First-principles data

Q: What does DFT-r2SCAN give for AlAg6In in P4/mmm?
A: The R(589 nm) is 80.09 %, the optical constant k at λ = 589 nm is 4.079 and the optical constant k at λ = 193 nm is 1.470.

Q: What does SCAN give for rock-salt CdTe in Fm-3m?
A: The R(589 nm) is 40.42 %, the RI at 589 nm is 4.315, the optical constant k at λ = 589 nm is 0.848, the RI at 193 nm is 1.113 and the optical constant k at λ = 193 nm is 1.345.
As measured, CdTe (F-43m) has a refractive index of 2.74 (at 1550 nm).

Task: estimate the HSE06+BSE result for Mg2AgGaS4 in I-42m.
Answer: R(589 nm) 17.35 % and RI at 589 nm 2.428

Task: estimate the DFT-PBEsol result for Pt8Mo2VNb in Fmmm.
Answer: R(589 nm) 62.46 %, RI at 193 nm 1.229 and optical constant k at λ = 193 nm 2.211

Q: What does mBJ give for the point defect Bi_Si (6-fold site) in benitoite-type BaSi4O9 (1 out of 8)?
A: The R(589 nm) is 7.132 %, the RI at 589 nm is 1.729, the optical constant k at λ = 589 nm is 0.007, the RI at 193 nm is 1.802 and the optical constant k at λ = 193 nm is 0.337.

Q: What does DFT-PBEsol give for the point defect Be_Ge in lonsdaleite Ge (x_Be = 25%)?
A: The R(589 nm) is 24.80 %, the RI at 589 nm is 2.209, the optical constant k at λ = 589 nm is 1.205, the RI at 193 nm is 0.997 and the optical constant k at λ = 193 nm is 2.370.

Task: estimate the DFT-r2SCAN result for the point defect F_O (next to 3 Ca and 3 Cd) in CdCa2O3 in P-3m1 (1 out of 12).
Answer: R(589 nm) 9.807 %, RI at 589 nm 1.911, optical constant k at λ = 589 nm 0.043, RI at 193 nm 2.085 and optical constant k at λ = 193 nm 0.833

Task: estimate the DFT-PBEsol result for the point defect H_i^0 in MoNbTa2B4 in Amm2 (supercell size: 24 atoms) (remark: doubtful: two programs disagree under PBEsol).
Answer: R(589 nm) 48.60 %, optical constant k at λ = 589 nm 2.712 and optical constant k at λ = 193 nm 2.268

Task: estimate the r2SCAN+rVV10 result for NbTaSrBaO6 in F-43m.
Answer: R(589 nm) 27.28 %, RI at 589 nm 0.481, optical constant k at λ = 589 nm 0.673, RI at 193 nm 2.534 and optical constant k at λ = 193 nm 0.997

Task: estimate the DFT-r2SCAN result for Pt2Nb3Ti2Ta in C2.
Answer: R(589 nm) 67.17 %, RI at 589 nm 3.708, optical constant k at λ = 589 nm 4.798, RI at 193 nm 1.570 and optical constant k at λ = 193 nm 2.583

Task: estimate the revTPSS result for a neutral Ga interstitial in Hf2In4Ga in P4/mbm (28-atom cell).
Answer: R(589 nm) 57.55 %, optical constant k at λ = 589 nm 3.572, RI at 193 nm 0.858 and optical constant k at λ = 193 nm 2.604

Task: estimate the DFT-r2SCAN result for SnGe2Si2C in Cm.
Answer: R(589 nm) 38.10 %, RI at 589 nm 4.105, optical constant k at λ = 589 nm 0.683, RI at 193 nm 1.218 and optical constant k at λ = 193 nm 2.832

Task: estimate the DFT-PBEsol result for AlPbPt6 in P4/mmm.
Answer: R(589 nm) 62.54 %, RI at 589 nm 4.606, optical constant k at λ = 589 nm 4.214, RI at 193 nm 1.800 and optical constant k at λ = 193 nm 1.940

Task: estimate the optPBE-vdW result for W substituting for Ti in LiNbO3-type MgTiO3 in R3c (1 in 8).
Answer: R(589 nm) 15.60 %, RI at 589 nm 2.305, optical constant k at λ = 589 nm 0.001, RI at 193 nm 2.247 and optical constant k at λ = 193 nm 1.199

Task: estimate the r2SCAN+D3(BJ) result for the point defect Li_Ge in GeS2 in P42/nmc (1 out of 8).
Answer: R(589 nm) 17.00 %, RI at 589 nm 2.384 and RI at 193 nm 1.915

Task: estimate the DFT-r2SCAN result for LaLuCu2O6 in R32.
Answer: R(589 nm) 40.49 %, RI at 589 nm 1.373, optical constant k at λ = 589 nm 1.897, RI at 193 nm 2.220 and optical constant k at λ = 193 nm 0.642

Task: estimate the DFT-PBEsol result for the point defect C_N (next to 3 Nb and 3 Ta) in VNbTaN3 in P3m1 (x_C = 8.33%).
Answer: R(589 nm) 48.29 %, RI at 589 nm 4.487, optical constant k at λ = 589 nm 2.145, RI at 193 nm 2.438 and optical constant k at λ = 193 nm 2.483

Task: estimate the mBEEF result for NbTaBa2O6 in Fm-3m.
Answer: R(589 nm) 28.52 %, RI at 589 nm 0.447, optical constant k at λ = 589 nm 0.639, RI at 193 nm 2.188 and optical constant k at λ = 193 nm 1.413

Q: What does DFT-r2SCAN give for Sn2Zn6Sc6Si in C2/m?
A: The R(589 nm) is 50.13 %, the RI at 589 nm is 3.114, the optical constant k at λ = 589 nm is 2.837, the RI at 193 nm is 1.191 and the optical constant k at λ = 193 nm is 2.420.

Task: estimate the TASK result for Cu3AgCa2P4 in P-4m2.
Answer: R(589 nm) 23.41 %, RI at 589 nm 1.855, RI at 193 nm 1.628 and optical constant k at λ = 193 nm 1.772

Task: estimate the DFT-r2SCAN result for Ti2PtAl3 in P63/mmc.
Answer: R(589 nm) 54.32 %, RI at 589 nm 3.231, optical constant k at λ = 589 nm 3.224, RI at 193 nm 1.564 and optical constant k at λ = 193 nm 2.505

Task: estimate the DFT-r2SCAN result for the point defect O_i^0 in MoTaCN in P-3m1 (supercell size: 32 atoms).
Answer: R(589 nm) 55.36 %, RI at 589 nm 3.435, optical constant k at λ = 589 nm 3.333, RI at 193 nm 2.211 and optical constant k at λ = 193 nm 1.935

Task: estimate the DFT-r2SCAN result for Ba2Mg6Ge3 in P-62m.
Answer: R(589 nm) 49.34 %, RI at 589 nm 4.188, optical constant k at λ = 589 nm 2.480, RI at 193 nm 0.645 and optical constant k at λ = 193 nm 1.683

Q: What does SCAN give for CdCa2SbBr3 in P4/mmm?
A: The R(589 nm) is 20.33 %, the RI at 589 nm is 2.520, the optical constant k at λ = 589 nm is 0.512, the RI at 193 nm is 1.793 and the optical constant k at λ = 193 nm is 1.239.